DFT results

InMoO₄ [C2/c]; HSE06; largest unsigned sphere-projected magnetic moment among molybdenum sites 0.48 μ_B